Relaxed structures from a DFT study of these cases:
- bis(ethylcyclopentadienyl)ruthenium adsorbed on θ-TaN(0001), with a full layer of NH in the places of the next N
- the reaction N-H* + Ru(EtCp)2 → N-Ru(EtCp)* + EtCpH (Ru(EtCp)2 = bis(ethylcyclopentadienyl)ruthenium) on θ-TaN(0001), with a full layer of NH in the places of the next N

They can include metastable forms and reference structures, such as a clean host or a free molecule. Learned potentials proposed many of the starting structures, and made any amorphous part.

A slab (C14H30N48RuTa48), relaxed in r2SCAN+rVV10 with the first 36 atoms held:
141
Lattice="10.1499 0 0 -5.0749 8.79 0 0 0 32.5" pbc="T T F"
Ta 0 0 6
Ta 5.075 0 6
Ta 2.537 1.465 6
Ta 7.612 1.465 6
Ta 0 2.93 6
Ta 5.075 2.93 6
Ta -2.537 4.395 6
Ta 2.537 4.395 6
Ta 0 5.86 6
Ta 5.075 5.86 6
Ta -2.537 7.325 6
Ta 2.537 7.325 6
N 3.383 0 7.44
N 8.458 0 7.44
N 0.846 1.465 7.44
N 5.921 1.465 7.44
N -1.692 2.93 7.44
N 3.383 2.93 7.44
N 0.846 4.395 7.44
N 5.921 4.395 7.44
N -1.692 5.86 7.44
N 3.383 5.86 7.44
N -4.229 7.325 7.44
N 0.846 7.325 7.44
Ta 0 0 8.88
Ta 5.075 0 8.88
Ta 2.537 1.465 8.88
Ta 7.612 1.465 8.88
Ta 0 2.93 8.88
Ta 5.075 2.93 8.88
Ta -2.537 4.395 8.88
Ta 2.537 4.395 8.88
Ta 0 5.86 8.88
Ta 5.075 5.86 8.88
Ta -2.537 7.325 8.88
Ta 2.537 7.325 8.88
N 3.384 0 10.313
N 8.458 0.001 10.313
N 0.846 1.465 10.313
N 5.921 1.465 10.314
N 3.384 2.931 10.313
N 8.458 2.929 10.314
N 0.845 4.395 10.314
N 5.921 4.395 10.313
N -1.692 5.859 10.314
N 3.383 5.86 10.313
N -4.229 7.325 10.313
N 0.845 7.325 10.314
Ta 0 0.001 11.769
Ta 5.075 -0.001 11.771
Ta 2.538 1.466 11.768
Ta 7.612 1.465 11.773
Ta -0.001 2.93 11.77
Ta 5.076 2.93 11.77
Ta 2.537 4.396 11.769
Ta 7.612 4.394 11.771
Ta -0.001 5.86 11.771
Ta 5.075 5.861 11.769
Ta -2.537 7.325 11.769
Ta 2.537 7.326 11.769
N 3.382 0.001 13.172
N 8.459 0.001 13.176
N 0.847 1.467 13.172
N 5.92 1.463 13.178
N 3.384 2.933 13.172
N 8.457 2.928 13.177
N 0.845 4.396 13.174
N 5.92 4.396 13.174
N -1.692 5.858 13.175
N 3.385 5.861 13.172
N -4.228 7.326 13.172
N 0.846 7.323 13.176
Ta 0.004 0.004 14.633
Ta 2.54 1.471 14.632
Ta -0.002 2.93 14.635
Ta 5.077 2.93 14.637
Ta 2.537 4.399 14.634
Ta 7.61 4.391 14.638
Ta -0.003 5.858 14.645
Ta 5.076 5.864 14.638
Ta -2.536 7.324 14.633
Ta 2.538 7.325 14.631
Ta -0.001 8.786 14.639
Ta 7.609 1.463 14.653
N 3.372 0.005 15.86
N 0.85 1.467 15.867
N 5.907 1.463 15.875
N -1.688 2.934 15.875
N 3.382 2.934 15.869
N 0.85 4.391 15.869
N 5.917 4.398 15.871
N -1.698 5.858 15.873
N 3.386 5.86 15.87
N -4.228 7.327 15.868
N 0.852 7.322 15.87
N 3.392 8.78 15.868
H 3.297 0.021 16.866
H 5.818 1.44 16.885
H 0.854 1.483 16.879
H -1.656 2.975 16.886
H 3.387 2.961 16.88
H 0.868 4.374 16.88
H 5.908 4.397 16.883
H 3.392 5.84 16.882
H -1.735 5.859 16.885
H -4.221 7.331 16.88
H 0.931 7.336 16.878
H 3.459 8.71 16.873
H 7.572 1.292 17.836
H -0.582 7.814 18.094
H -0.068 5.506 18.479
H 0.302 0.142 18.631
H 3.404 1.432 18.615
H 3.303 7.54 18.639
H 1.514 6.199 18.834
C 7.505 1.39 18.91
C -0.729 8.239 19.076
H 6.505 3.379 19.155
C 0.702 5.596 19.249
H 5.726 7.322 19.273
C 3.766 0.728 19.351
H 1.089 4.595 19.449
C 5.171 8.246 19.457
C 6.942 2.501 19.608
C 3.667 7.979 19.575
C 7.974 0.437 19.871
Ru 5.809 0.708 20.116
C -0.389 7.615 20.318
H 3.48 7.238 20.359
H -4.584 8.697 20.37
C 0.141 6.228 20.515
C 3.743 0.902 20.768
H -0.673 5.597 20.896
C 7.059 2.245 21.009
C 7.696 0.975 21.169
H 3.365 1.764 21.296
H 0.903 6.243 21.301
C -0.759 8.525 21.361
H 6.726 2.895 21.805
H 7.934 0.499 22.109
H -0.636 8.346 22.419

A slab (C14H30N48RuTa48), relaxed in r2SCAN+rVV10 with the first 36 atoms held:
141
Lattice="10.1499 0 0 -5.0749 8.79 0 0 0 32.5" pbc="T T F"
Ta 0 0 6
Ta 5.075 0 6
Ta 2.537 1.465 6
Ta 7.612 1.465 6
Ta 0 2.93 6
Ta 5.075 2.93 6
Ta -2.537 4.395 6
Ta 2.537 4.395 6
Ta 0 5.86 6
Ta 5.075 5.86 6
Ta -2.537 7.325 6
Ta 2.537 7.325 6
N 3.383 0 7.44
N 8.458 0 7.44
N 0.846 1.465 7.44
N 5.921 1.465 7.44
N -1.692 2.93 7.44
N 3.383 2.93 7.44
N 0.846 4.395 7.44
N 5.921 4.395 7.44
N -1.692 5.86 7.44
N 3.383 5.86 7.44
N -4.229 7.325 7.44
N 0.846 7.325 7.44
Ta 0 0 8.88
Ta 5.075 0 8.88
Ta 2.537 1.465 8.88
Ta 7.612 1.465 8.88
Ta 0 2.93 8.88
Ta 5.075 2.93 8.88
Ta -2.537 4.395 8.88
Ta 2.537 4.395 8.88
Ta 0 5.86 8.88
Ta 5.075 5.86 8.88
Ta -2.537 7.325 8.88
Ta 2.537 7.325 8.88
N 3.384 0 10.314
N 8.458 0 10.313
N 0.847 1.465 10.313
N 5.92 1.465 10.314
N -1.692 2.929 10.313
N 3.383 2.931 10.314
N 0.846 4.395 10.313
N 5.921 4.395 10.313
N -1.692 5.86 10.313
N 3.383 5.86 10.314
N -4.228 7.325 10.313
N 0.845 7.326 10.314
Ta 0.001 0 11.767
Ta 5.075 0.001 11.773
Ta 2.539 1.466 11.77
Ta 7.611 1.464 11.77
Ta 0 2.93 11.768
Ta 5.074 2.93 11.771
Ta -2.538 4.394 11.769
Ta 2.537 4.397 11.772
Ta 0 5.86 11.769
Ta 5.075 5.86 11.769
Ta -2.536 7.325 11.769
Ta 2.536 7.326 11.77
N 3.385 0.001 13.176
N 8.461 0 13.172
N 0.848 1.465 13.171
N 5.92 1.466 13.178
N 3.381 2.935 13.177
N 8.457 2.927 13.172
N 0.845 4.394 13.174
N 5.921 4.395 13.174
N -1.693 5.858 13.172
N 3.383 5.863 13.176
N -4.227 7.324 13.171
N 0.843 7.325 13.176
Ta 5.075 0.002 14.649
Ta 2.541 1.47 14.638
Ta 7.611 1.46 14.638
Ta 0 2.925 14.631
Ta 5.071 2.934 14.639
Ta 2.536 4.404 14.65
Ta 7.613 4.39 14.638
Ta -0.003 5.858 14.632
Ta 5.077 5.858 14.634
Ta -2.534 7.325 14.636
Ta 2.532 7.329 14.636
Ta -5.068 8.789 14.628
N 3.377 0 15.872
N 0.846 1.463 15.867
N 5.921 1.473 15.874
N 3.38 2.933 15.876
N 8.459 2.926 15.867
N 0.833 4.391 15.867
N 5.923 4.397 15.871
N -1.696 5.856 15.869
N 3.393 5.875 15.871
N -4.229 7.326 15.868
N 0.841 7.314 15.871
N 3.4 8.788 15.862
H 3.353 0.012 16.883
H 0.851 1.454 16.879
H 5.934 1.522 16.884
H 3.369 2.929 16.889
H 8.459 2.915 16.879
H 0.748 4.342 16.872
H 5.921 4.401 16.884
H -1.726 5.861 16.88
H 3.442 5.974 16.877
H 0.841 7.209 16.878
H -4.232 7.328 16.881
H 3.486 8.788 16.868
H 1.783 8.645 17.832
H 2.239 4.917 17.943
H 4.384 1.65 18.501
H -0.454 5.246 18.53
H -0.04 2.779 18.63
H -0.772 7.924 18.618
C 1.9 8.651 18.906
C 2.276 4.994 19.02
H 2.804 1.093 19.06
H -1.695 3.134 19.147
H 9.193 0.065 19.183
C 3.867 1.136 19.315
C -0.641 3.274 19.399
H 4.471 5.172 19.428
C -0.28 4.759 19.496
C -0.627 8.524 19.524
C 3.134 8.765 19.619
C 3.461 5.124 19.807
C 1.144 4.967 19.898
C 0.83 8.562 19.854
Ru 2.185 6.869 20.145
H 3.972 1.746 20.215
H -0.936 5.254 20.218
H -0.457 2.763 20.346
H -1.169 8.013 20.326
C 2.834 8.755 21.016
C 1.647 5.069 21.236
C 3.072 5.17 21.18
C 1.417 8.632 21.159
H 8.625 0.038 21.82
H 3.736 5.264 22.026
H 1.045 5.071 22.133
H 0.874 8.596 22.092

A slab (C14H30N48RuTa48), relaxed in r2SCAN+rVV10 with the first 36 atoms held:
141
Lattice="10.1499 0 0 -5.0749 8.79 0 0 0 32.5" pbc="T T F"
Ta 0 0 6
Ta 5.075 0 6
Ta 2.537 1.465 6
Ta 7.612 1.465 6
Ta 0 2.93 6
Ta 5.075 2.93 6
Ta -2.537 4.395 6
Ta 2.537 4.395 6
Ta 0 5.86 6
Ta 5.075 5.86 6
Ta -2.537 7.325 6
Ta 2.537 7.325 6
N 3.383 0 7.44
N 8.458 0 7.44
N 0.846 1.465 7.44
N 5.921 1.465 7.44
N -1.692 2.93 7.44
N 3.383 2.93 7.44
N 0.846 4.395 7.44
N 5.921 4.395 7.44
N -1.692 5.86 7.44
N 3.383 5.86 7.44
N -4.229 7.325 7.44
N 0.846 7.325 7.44
Ta 0 0 8.88
Ta 5.075 0 8.88
Ta 2.537 1.465 8.88
Ta 7.612 1.465 8.88
Ta 0 2.93 8.88
Ta 5.075 2.93 8.88
Ta -2.537 4.395 8.88
Ta 2.537 4.395 8.88
Ta 0 5.86 8.88
Ta 5.075 5.86 8.88
Ta -2.537 7.325 8.88
Ta 2.537 7.325 8.88
N 3.384 0 10.313
N 8.458 0 10.314
N 0.846 1.464 10.314
N 5.921 1.465 10.313
N -1.692 2.93 10.314
N 3.383 2.93 10.313
N 0.846 4.395 10.313
N 5.921 4.396 10.313
N -1.692 5.86 10.313
N 3.383 5.86 10.314
N -4.229 7.326 10.314
N 0.846 7.325 10.313
Ta 0 0 11.772
Ta 5.076 0 11.77
Ta 2.538 1.465 11.77
Ta 7.613 1.465 11.771
Ta 0 2.929 11.769
Ta 5.075 2.931 11.768
Ta -2.538 4.395 11.77
Ta 2.537 4.395 11.769
Ta 0 5.86 11.768
Ta 5.074 5.862 11.77
Ta -2.537 7.326 11.77
Ta 2.538 7.326 11.771
N 3.387 0 13.174
N 8.459 0.001 13.179
N 0.848 1.464 13.176
N 5.92 1.467 13.174
N -1.692 2.93 13.175
N 3.383 2.931 13.172
N 0.846 4.393 13.172
N 5.92 4.398 13.172
N -1.693 5.859 13.172
N 3.381 5.861 13.175
N -4.228 7.326 13.175
N 0.845 7.323 13.174
Ta 0.002 -0.001 14.647
Ta 2.542 1.463 14.637
Ta 7.612 1.465 14.643
Ta 0 2.927 14.634
Ta 5.075 2.937 14.627
Ta 2.535 4.395 14.639
Ta 7.61 4.395 14.639
Ta -0.004 5.855 14.631
Ta 5.07 5.864 14.636
Ta -2.534 7.328 14.635
Ta 2.537 7.328 14.642
Ta 0.006 8.789 14.639
N 3.387 -0.001 15.872
N 8.458 0 15.876
N 0.852 1.47 15.869
N 5.91 1.475 15.862
N -1.689 2.934 15.87
N 3.387 2.932 15.866
N 0.844 4.394 15.87
N 5.919 4.399 15.868
N -1.692 5.859 15.87
N 3.381 5.858 15.874
N -4.221 7.316 15.871
N 0.839 7.314 15.868
H 0.89 1.518 16.877
H 5.834 1.543 16.866
H -1.657 2.941 16.881
H 3.398 2.947 16.877
H 0.841 4.402 16.882
H 5.911 4.4 16.881
H -1.689 5.861 16.883
H 3.381 5.87 16.887
H 0.789 7.241 16.875
H -4.169 7.251 16.879
H -1.685 8.778 16.885
H 3.365 8.789 16.889
H 6.547 0.033 17.873
H -5.008 8.755 17.899
H 7.074 2.705 18.279
H 2.336 1.959 18.519
H -0.094 2.687 18.499
H 5.464 2.867 18.936
H 2.158 3.678 18.901
C 6.548 0.066 18.952
C 5.111 8.715 18.979
C 6.508 2.656 19.215
C 1.936 2.666 19.251
C 0.428 2.458 19.435
H 4.913 6.522 19.402
H 1.389 6.69 19.523
C 6.581 1.258 19.747
H 7.013 4.708 19.7
C 4.996 7.533 19.774
C 1.428 7.727 19.825
C 0.122 1.056 19.853
Ru 8.356 0.024 20.166
H 2.467 2.502 20.191
H 0.051 3.159 20.185
C 6.994 3.727 20.18
H 8.002 3.498 20.53
C 6.571 0.848 21.119
H 6.345 3.8 21.055
C 5.009 7.926 21.147
C 0.056 0.558 21.195
C 1.445 8.211 21.168
H 6.585 1.506 21.975
H 4.941 7.265 21.997
H 0.109 1.161 22.089
H 1.419 7.608 22.062

A slab (C14H30N48RuTa48), relaxed in r2SCAN+rVV10 with the first 36 atoms held:
141
Lattice="10.1499 0 0 -5.0749 8.79 0 0 0 32.5" pbc="T T F"
Ta 0 0 6
Ta 5.075 0 6
Ta 2.537 1.465 6
Ta 7.612 1.465 6
Ta 0 2.93 6
Ta 5.075 2.93 6
Ta -2.537 4.395 6
Ta 2.537 4.395 6
Ta 0 5.86 6
Ta 5.075 5.86 6
Ta -2.537 7.325 6
Ta 2.537 7.325 6
N 3.383 0 7.44
N 8.458 0 7.44
N 0.846 1.465 7.44
N 5.921 1.465 7.44
N -1.692 2.93 7.44
N 3.383 2.93 7.44
N 0.846 4.395 7.44
N 5.921 4.395 7.44
N -1.692 5.86 7.44
N 3.383 5.86 7.44
N -4.229 7.325 7.44
N 0.846 7.325 7.44
Ta 0 0 8.88
Ta 5.075 0 8.88
Ta 2.537 1.465 8.88
Ta 7.612 1.465 8.88
Ta 0 2.93 8.88
Ta 5.075 2.93 8.88
Ta -2.537 4.395 8.88
Ta 2.537 4.395 8.88
Ta 0 5.86 8.88
Ta 5.075 5.86 8.88
Ta -2.537 7.325 8.88
Ta 2.537 7.325 8.88
N 3.383 0 10.314
N 8.458 0 10.313
N 0.846 1.465 10.314
N 5.92 1.466 10.313
N -1.691 2.93 10.313
N 3.383 2.93 10.314
N 0.846 4.395 10.314
N 5.921 4.395 10.313
N -1.691 5.86 10.313
N 3.383 5.86 10.313
N -4.229 7.324 10.313
N 0.845 7.326 10.313
Ta 0 0 11.769
Ta 5.074 0.001 11.77
Ta 2.537 1.465 11.772
Ta 7.612 1.466 11.769
Ta 0.002 2.93 11.77
Ta 5.074 2.93 11.771
Ta -2.537 4.395 11.768
Ta 2.538 4.395 11.771
Ta 0.001 5.861 11.769
Ta 5.074 5.859 11.771
Ta -2.538 7.325 11.77
Ta 2.537 7.326 11.768
N 8.458 0.002 13.171
N 0.845 1.464 13.175
N 5.921 1.467 13.175
N -1.689 2.93 13.172
N 3.382 2.929 13.179
N 0.848 4.397 13.175
N 5.922 4.394 13.175
N -1.69 5.86 13.173
N 3.382 5.862 13.174
N 0.845 7.327 13.172
N 5.919 7.322 13.175
N -1.693 8.789 13.176
Ta 5.073 0.005 14.635
Ta 2.535 1.462 14.646
Ta 7.614 1.468 14.637
Ta 0.005 2.934 14.636
Ta 5.072 2.93 14.642
Ta -2.532 4.395 14.63
Ta 2.54 4.395 14.642
Ta 0.002 5.863 14.638
Ta 5.072 5.854 14.641
Ta -2.542 7.322 14.637
Ta 2.535 7.331 14.63
Ta 5.076 8.786 14.634
N 8.458 0.001 15.868
N 0.832 1.463 15.868
N 5.925 1.464 15.87
N -1.69 2.93 15.869
N 3.381 2.928 15.874
N 0.845 4.398 15.874
N 5.933 4.395 15.867
N -1.688 5.858 15.867
N 3.377 5.873 15.867
N 0.846 7.328 15.869
N 5.918 7.322 15.872
N -1.689 8.78 15.87
H 0.739 1.448 16.875
H 5.934 1.451 16.881
H -1.693 2.934 16.881
H 3.37 2.935 16.887
H 0.856 4.389 16.887
H 6.017 4.408 16.874
H -1.661 5.839 16.878
H 3.342 5.957 16.873
H 0.85 7.329 16.881
H 5.909 7.33 16.885
H -1.659 8.712 16.877
H 3.383 8.787 16.881
H 2.45 1.385 17.847
H 4.289 4.507 17.849
H 4.933 0.456 18.542
H 6.293 2.761 18.542
H -2.805 5.046 18.616
H -1.68 7.247 18.62
C 2.369 1.434 18.923
C 4.21 4.55 18.926
H -1.644 3.799 19.089
H -0.028 6.801 19.064
H 0.442 2.535 19.239
H 2.32 5.712 19.248
C 7.571 4.29 19.372
C -0.894 7.395 19.365
C 4.525 0.091 19.491
C 6.42 3.29 19.493
C 1.307 2.043 19.66
C 3.167 5.187 19.666
C 3.32 0.898 19.85
C 5.138 3.97 19.85
Ru 3.186 3.052 20.127
H 5.305 0.232 20.245
H 6.659 2.534 20.246
H -2.416 4.81 20.318
H -1.263 7.002 20.314
C 1.591 1.884 21.051
C 3.445 5.01 21.056
C 2.828 1.177 21.167
C 4.66 4.265 21.169
H 0.979 2.233 21.869
H 2.847 5.377 21.876
H 3.314 0.896 22.09
H 5.141 3.97 22.09

A slab (C14H30N48RuTa48), relaxed in r2SCAN+rVV10 with the first 36 atoms held:
141
Lattice="10.1499 0 0 -5.0749 8.79 0 0 0 32.5" pbc="T T F"
Ta 0 0 6
Ta 5.075 0 6
Ta 2.537 1.465 6
Ta 7.612 1.465 6
Ta 0 2.93 6
Ta 5.075 2.93 6
Ta -2.537 4.395 6
Ta 2.537 4.395 6
Ta 0 5.86 6
Ta 5.075 5.86 6
Ta -2.537 7.325 6
Ta 2.537 7.325 6
N 3.383 0 7.44
N 8.458 0 7.44
N 0.846 1.465 7.44
N 5.921 1.465 7.44
N -1.692 2.93 7.44
N 3.383 2.93 7.44
N 0.846 4.395 7.44
N 5.921 4.395 7.44
N -1.692 5.86 7.44
N 3.383 5.86 7.44
N -4.229 7.325 7.44
N 0.846 7.325 7.44
Ta 0 0 8.88
Ta 5.075 0 8.88
Ta 2.537 1.465 8.88
Ta 7.612 1.465 8.88
Ta 0 2.93 8.88
Ta 5.075 2.93 8.88
Ta -2.537 4.395 8.88
Ta 2.537 4.395 8.88
Ta 0 5.86 8.88
Ta 5.075 5.86 8.88
Ta -2.537 7.325 8.88
Ta 2.537 7.325 8.88
N 3.383 0 10.314
N 8.459 0 10.313
N 0.845 1.466 10.314
N 5.921 1.465 10.313
N -1.691 2.93 10.313
N 3.383 2.93 10.313
N 0.845 4.395 10.314
N 5.921 4.395 10.313
N -1.692 5.861 10.313
N 3.384 5.859 10.313
N -4.229 7.325 10.314
N 0.846 7.325 10.313
Ta 0.001 0.001 11.771
Ta 5.074 0 11.77
Ta 2.536 1.466 11.771
Ta 7.613 1.464 11.769
Ta 0 2.931 11.773
Ta 5.074 2.929 11.769
Ta -2.537 4.395 11.768
Ta 2.537 4.395 11.77
Ta -0.001 5.861 11.77
Ta 5.076 5.86 11.769
Ta -2.537 7.326 11.771
Ta 2.538 7.324 11.768
N 3.382 0.002 13.176
N 0.844 1.468 13.178
N 5.921 1.464 13.173
N -1.691 2.928 13.174
N 3.383 2.93 13.175
N 0.844 4.398 13.178
N 5.92 4.394 13.171
N -1.693 5.86 13.173
N 3.385 5.858 13.173
N -4.227 7.325 13.175
N 0.848 7.327 13.173
N 3.385 8.789 13.172
Ta 0.001 0 14.638
Ta 5.072 0 14.637
Ta 2.533 1.47 14.639
Ta 7.614 1.46 14.635
Ta 5.077 2.928 14.636
Ta 2.536 4.394 14.639
Ta 7.612 4.393 14.626
Ta -0.005 5.866 14.636
Ta 5.078 5.859 14.637
Ta -2.536 7.328 14.644
Ta 2.543 7.321 14.631
Ta 0 2.935 14.651
N 3.382 0.005 15.874
N 0.843 1.462 15.877
N 5.923 1.463 15.871
N 3.389 2.931 15.866
N 8.445 2.93 15.869
N 0.849 4.409 15.874
N 5.922 4.391 15.868
N -1.7 5.85 15.866
N 3.387 5.86 15.87
N 0.857 7.329 15.858
N 5.919 7.322 15.874
N 3.383 8.788 15.869
H 3.383 0.024 16.886
H 0.832 1.432 16.888
H 5.917 1.46 16.884
H 3.407 2.916 16.876
H 8.359 2.92 16.876
H 5.926 4.392 16.881
H 0.857 4.513 16.881
H -1.736 5.741 16.871
H 3.415 5.861 16.882
H 5.915 7.324 16.887
H 0.941 7.365 16.863
H 3.387 8.789 16.881
H -0.137 3.226 17.937
H -0.65 6.989 17.876
H 2.391 1.504 18.522
H 2.481 4.02 18.494
H 2.125 6.711 18.47
H 1.934 8.397 18.898
H 4 2.075 18.976
C -0.174 3.295 19.016
C -0.647 6.957 18.955
C 2.95 2.057 19.281
C 1.901 7.379 19.31
C 2.392 3.476 19.442
H -2.815 6.678 19.446
H 7.791 3.065 19.469
C -1.347 3.199 19.825
C -1.797 6.801 19.787
C 0.508 7.102 19.791
C 0.96 3.464 19.873
H 3.968 7.381 19.952
H 2.881 1.499 20.217
H 2.99 4.024 20.175
Ru -0.422 5.146 20.166
C 2.974 7.239 20.381
H 2.935 6.25 20.841
C -1.363 6.845 21.146
C 0.054 7.031 21.148
C -0.946 3.302 21.193
C 0.473 3.467 21.22
H 2.846 7.985 21.168
H -1.992 6.757 22.019
H 0.677 7.106 22.027
H -1.599 3.264 22.051
H 1.083 3.568 22.106

A slab (C14H30N48RuTa48), relaxed in r2SCAN+rVV10 with the first 36 atoms held:
141
Lattice="10.1499 0 0 -5.0749 8.79 0 0 0 32.5" pbc="T T F"
Ta 0 0 6
Ta 5.075 0 6
Ta 2.537 1.465 6
Ta 7.612 1.465 6
Ta 0 2.93 6
Ta 5.075 2.93 6
Ta -2.537 4.395 6
Ta 2.537 4.395 6
Ta 0 5.86 6
Ta 5.075 5.86 6
Ta -2.537 7.325 6
Ta 2.537 7.325 6
N 3.383 0 7.44
N 8.458 0 7.44
N 0.846 1.465 7.44
N 5.921 1.465 7.44
N -1.692 2.93 7.44
N 3.383 2.93 7.44
N 0.846 4.395 7.44
N 5.921 4.395 7.44
N -1.692 5.86 7.44
N 3.383 5.86 7.44
N -4.229 7.325 7.44
N 0.846 7.325 7.44
Ta 0 0 8.88
Ta 5.075 0 8.88
Ta 2.537 1.465 8.88
Ta 7.612 1.465 8.88
Ta 0 2.93 8.88
Ta 5.075 2.93 8.88
Ta -2.537 4.395 8.88
Ta 2.537 4.395 8.88
Ta 0 5.86 8.88
Ta 5.075 5.86 8.88
Ta -2.537 7.325 8.88
Ta 2.537 7.325 8.88
N 3.384 0 10.313
N 8.458 -0.001 10.314
N 0.846 1.465 10.313
N 5.921 1.465 10.313
N -1.692 2.929 10.314
N 3.383 2.931 10.313
N 0.845 4.394 10.314
N 5.921 4.396 10.313
N -1.692 5.86 10.313
N 3.382 5.861 10.314
N -4.229 7.325 10.313
N 0.846 7.324 10.314
Ta 0 0 11.769
Ta 5.076 -0.001 11.771
Ta 2.538 1.466 11.768
Ta 7.612 1.464 11.771
Ta -0.001 2.929 11.772
Ta 5.075 2.931 11.767
Ta -2.537 4.394 11.769
Ta 2.536 4.396 11.77
Ta 0 5.859 11.771
Ta 5.074 5.861 11.769
Ta -2.537 7.325 11.769
Ta 2.537 7.325 11.772
N 3.386 0 13.173
N 0.848 1.466 13.174
N 5.92 1.466 13.174
N 3.383 2.932 13.171
N 8.456 2.927 13.177
N 0.844 4.391 13.176
N 5.921 4.398 13.171
N -1.693 5.859 13.173
N 3.382 5.862 13.175
N -4.228 7.325 13.172
N 0.845 7.322 13.177
N 3.385 8.789 13.177
Ta 0.003 0.001 14.634
Ta 2.544 1.467 14.631
Ta 7.611 1.457 14.641
Ta -0.005 2.926 14.647
Ta 5.073 2.937 14.628
Ta -2.537 4.395 14.636
Ta 2.536 4.397 14.637
Ta -0.004 5.853 14.637
Ta 5.073 5.863 14.634
Ta -2.535 7.327 14.635
Ta 2.534 7.326 14.647
Ta 0.005 8.788 14.641
N 3.383 0 15.87
N 0.857 1.46 15.864
N 5.911 1.478 15.864
N 3.384 2.931 15.866
N 8.447 2.929 15.873
N 0.848 4.392 15.876
N 5.919 4.397 15.869
N -1.697 5.862 15.866
N 3.386 5.858 15.873
N -4.226 7.323 15.868
N 0.838 7.315 15.873
N 3.395 8.788 15.873
H 8.553 0.022 16.883
H 0.932 1.438 16.871
H 5.841 1.565 16.867
H 3.38 2.927 16.878
H 8.369 2.924 16.881
H 0.878 4.397 16.888
H 5.911 4.412 16.881
H 3.401 5.847 16.885
H -1.714 5.871 16.877
H 0.801 7.266 16.883
H 5.914 7.292 16.88
H -1.699 8.769 16.882
H 6.735 0.176 17.789
H -0.315 2.398 18.107
H -0.819 4.712 18.521
H 3.837 1.28 18.641
H -4.301 8.78 18.616
H 5.907 2.681 18.686
H 7.741 4.005 18.813
C 6.8 0.04 18.858
H 2.728 6.835 19.027
C -0.188 1.959 19.086
H 3.488 2.869 19.334
C -1.613 4.603 19.264
C 0.393 0.681 19.355
C 4.045 1.941 19.487
H -2.011 5.599 19.472
C 2.289 7.694 19.514
C 5.548 2.207 19.606
C 6.323 0.953 19.855
Ru 8.489 0.681 20.092
C -0.55 2.567 20.33
H 3.655 1.46 20.387
H 5.738 2.92 20.415
C -1.088 3.95 20.535
C 0.397 0.49 20.77
C 2.168 7.895 20.923
H -0.287 4.574 20.951
C 6.6 0.365 21.13
H -1.873 3.92 21.298
H -4.299 8.416 21.294
C -0.19 1.647 21.368
H 2.499 7.216 21.693
H 6.355 0.802 22.088
H -0.325 1.815 22.426

A slab (C7H20N48RuTa48), relaxed in r2SCAN+rVV10 with the first 36 atoms held:
124
Lattice="10.1499 0 0 -5.0749 8.79 0 0 0 32.5" pbc="T T F"
Ta 0 0 6
Ta 5.075 0 6
Ta 2.537 1.465 6
Ta 7.612 1.465 6
Ta 0 2.93 6
Ta 5.075 2.93 6
Ta -2.537 4.395 6
Ta 2.537 4.395 6
Ta 0 5.86 6
Ta 5.075 5.86 6
Ta -2.537 7.325 6
Ta 2.537 7.325 6
N 3.383 0 7.44
N 8.458 0 7.44
N 0.846 1.465 7.44
N 5.921 1.465 7.44
N -1.692 2.93 7.44
N 3.383 2.93 7.44
N 0.846 4.395 7.44
N 5.921 4.395 7.44
N -1.692 5.86 7.44
N 3.383 5.86 7.44
N -4.229 7.325 7.44
N 0.846 7.325 7.44
Ta 0 0 8.88
Ta 5.075 0 8.88
Ta 2.537 1.465 8.88
Ta 7.612 1.465 8.88
Ta 0 2.93 8.88
Ta 5.075 2.93 8.88
Ta -2.537 4.395 8.88
Ta 2.537 4.395 8.88
Ta 0 5.86 8.88
Ta 5.075 5.86 8.88
Ta -2.537 7.325 8.88
Ta 2.537 7.325 8.88
N 3.384 -0.001 10.315
N 8.458 0 10.313
N 0.845 1.465 10.315
N 5.921 1.464 10.315
N -1.691 2.93 10.314
N 3.383 2.93 10.312
N 0.845 4.395 10.315
N 5.922 4.396 10.315
N -1.692 5.86 10.313
N 3.383 5.861 10.314
N -4.229 7.325 10.314
N 0.846 7.325 10.314
Ta 5.073 0.003 11.77
Ta 2.538 1.466 11.768
Ta 7.614 1.466 11.77
Ta 0.003 2.93 11.769
Ta 5.074 2.93 11.768
Ta -2.536 4.394 11.77
Ta 2.538 4.395 11.768
Ta 0 5.862 11.77
Ta 5.073 5.857 11.769
Ta -2.539 7.324 11.77
Ta 2.536 7.326 11.77
Ta 5.075 8.788 11.77
N 3.376 0.007 13.178
N 8.458 0 13.175
N 0.856 1.463 13.177
N 5.918 1.474 13.178
N -1.682 2.93 13.177
N 3.385 2.93 13.158
N 0.855 4.398 13.178
N 5.918 4.386 13.177
N -1.692 5.86 13.175
N 3.377 5.854 13.178
N 0.841 7.333 13.176
N 5.916 7.317 13.176
Ta 5.067 0.011 14.636
Ta 7.627 1.469 14.64
Ta 0.014 2.93 14.635
Ta -2.522 4.391 14.641
Ta -0.002 5.873 14.639
Ta 5.068 5.85 14.636
Ta -2.547 7.316 14.64
Ta 2.527 7.333 14.64
Ta 5.07 8.776 14.639
Ta 2.527 1.457 14.661
Ta 5.091 2.933 14.659
Ta 2.532 4.404 14.659
N 3.394 2.926 15.808
N 8.458 0 15.876
N 5.946 1.427 15.868
N 0.797 1.457 15.872
N -1.685 2.93 15.876
N 0.799 4.398 15.874
N 5.95 4.435 15.872
N -1.691 5.861 15.876
N 3.404 5.901 15.875
N 0.843 7.33 15.877
N 5.919 7.323 15.876
N -1.673 8.75 15.873
H 8.457 0.001 16.888
H 5.939 1.401 16.878
H 0.789 1.452 16.884
H -1.646 2.927 16.887
H 0.774 4.403 16.886
H 5.93 4.464 16.883
H -1.694 5.861 16.888
H 3.412 5.918 16.887
H 0.832 7.343 16.889
H 5.907 7.307 16.888
H -1.675 8.75 16.885
Ru 3.281 2.985 17.62
H 6.677 2.863 18.197
H 5.474 0.741 18.963
H 7.666 1.832 19.236
C 6.77 2.455 19.207
H 0.897 2.728 19.245
C 1.967 2.854 19.322
H 2.22 5.083 19.305
H 2.735 0.745 19.358
C 2.942 1.805 19.384
C 4.068 3.822 19.45
C 2.668 4.102 19.361
C 4.248 2.395 19.46
H 4.856 4.559 19.475
C 5.536 1.643 19.583
H 6.921 3.287 19.898
H 5.636 1.289 20.617
